Simulation summary

BiSbTe (P3m1); r2SCAN+rVV10; D_calc: 7.62 g/cm3; energy above the convex hull of competing phases: 77 meV atom⁻¹; cohesive energy E_c: 2.69 eV atom⁻¹; density of states at the Fermi energy: 0.072 per eV per atom
Tb5O4F7 (Aem2); r2SCAN; D_calc: 7.79 g/cm3; energy above the convex hull of competing phases: 25 meV atom⁻¹
Tl3KTe2SeS (P21); r2SCAN+rVV10; D_calc: 6.95 g/cm3; cohesive energy E_c: 2.84 eV atom⁻¹
Bi8Cu3LiTe2 (R3m); r2SCAN+rVV10; D_calc: 8.75 g/cm3; energy above the convex hull of competing phases: 94 meV atom⁻¹; cohesive energy E_c: 2.90 eV atom⁻¹; density of states at the Fermi energy: 0.098 per eV per atom
full-Heusler BiTlLi2; r2SCAN+rVV10; D_calc: 7.92 g/cm3; energy above the convex hull of competing phases: 10 meV atom⁻¹; cohesive energy E_c: 2.45 eV atom⁻¹; density of states at the Fermi energy: 0.00 per eV per atom
HfOBr2 (Immm); vdW-DF-cx; D_calc: 5.97 g/cm3; energy above the convex hull of competing phases: 175 meV atom⁻¹
RuRb2As2 (Fd-3m); r2SCAN; D_calc: 4.51 g/cm3; cohesive energy E_c: 2.84 eV atom⁻¹; density of states at the Fermi energy: 0.774 per eV per atom
Cu2CaSi (P63/mmc); r2SCAN; D_calc: 4.58 g/cm3; energy above the convex hull of competing phases: -4 meV atom⁻¹; cohesive energy E_c: 3.98 eV atom⁻¹; density of states at the Fermi energy: 0.30 per eV per atom
CaCs2O2 (Pna21); r2SCAN; D_calc: 4.43 g/cm3; energy above the convex hull of competing phases: 120 meV atom⁻¹; cohesive energy E_c: 3.66 eV atom⁻¹
SrO2 (I4/mmm); r2SCAN; D_calc: 4.75 g/cm3; energy above the convex hull of competing phases: 9 meV atom⁻¹; cohesive energy E_c: 4.58 eV atom⁻¹ [observed: density = 4.78 g/cm³]
ScTlS2 (P63/mmc); r2SCAN+rVV10; D_calc: 5.71 g/cm3; energy above the convex hull of competing phases: -30 meV atom⁻¹; cohesive energy E_c: 4.79 eV atom⁻¹
V4Nb2O9 (P-3c1); r2SCAN+U; D_calc: 5.40 g/cm3; energy above the convex hull of competing phases: 31 meV atom⁻¹
Hg3Cs2Se4 (Ibam); r2SCAN+rVV10; D_calc: 6.81 g/cm3; energy above the convex hull of competing phases: -36 meV atom⁻¹; cohesive energy E_c: 2.38 eV atom⁻¹ [observed: density = 6.83 g/cm³ (orthorhombic, X-ray density)]
NiUC2 (P4/nmm); r2SCAN; D_calc: 11.85 g/cm3; energy above the convex hull of competing phases: 20 meV atom⁻¹; cohesive energy E_c: 6.54 eV atom⁻¹; density of states at the Fermi energy: 0.28 per eV per atom
IrBe4O7 (F-43m); r2SCAN; D_calc: 5.21 g/cm3; energy above the convex hull of competing phases: 71 meV atom⁻¹; cohesive energy E_c: 5.67 eV atom⁻¹
BeTi2B3 (Imma); r2SCAN; D_calc: 4.15 g/cm3; energy above the convex hull of competing phases: 28 meV atom⁻¹; cohesive energy E_c: 6.15 eV atom⁻¹; density of states at the Fermi energy: 0.25 per eV per atom
Sc5SiTe5 (C2/m); r2SCAN+rVV10; D_calc: 5.14 g/cm3; energy above the convex hull of competing phases: 33 meV atom⁻¹; cohesive energy E_c: 4.80 eV atom⁻¹; density of states at the Fermi energy: 0.27 per eV per atom
Mo4Sc3LuC8 (P3m1); r2SCAN; D_calc: 7.27 g/cm3; energy above the convex hull of competing phases: 20 meV atom⁻¹; cohesive energy E_c: 6.66 eV atom⁻¹; density of states at the Fermi energy: 0.30 per eV per atom
Cu4GeO4 (I-4m2); r2SCAN+U; D_calc: 5.15 g/cm3; energy above the convex hull of competing phases: 98 meV atom⁻¹
WMo3As8Te8 (P3m1); vdW-DF3-opt2; D_calc: 6.84 g/cm3; energy above the convex hull of competing phases: 27 meV atom⁻¹
Mo8O15N (P1); r2SCAN; D_calc: 6.43 g/cm3; energy above the convex hull of competing phases: 27 meV atom⁻¹; cohesive energy E_c: 5.83 eV atom⁻¹; density of states at the Fermi energy: 0.24 per eV per atom
Cs3CuO3 (Pbca); r2SCAN+U; D_calc: 5.35 g/cm3; energy above the convex hull of competing phases: 50 meV atom⁻¹
K2GeH2 (P-1); r2SCAN; D_calc: 1.60 g/cm3; energy above the convex hull of competing phases: 139 meV atom⁻¹; cohesive energy E_c: 2.17 eV atom⁻¹; density of states at the Fermi energy: 0.22 per eV per atom
CoZrB4 (Cmmm); r2SCAN; D_calc: 6.14 g/cm3; energy above the convex hull of competing phases: -12 meV atom⁻¹; cohesive energy E_c: 6.48 eV atom⁻¹; density of states at the Fermi energy: 0.33 per eV per atom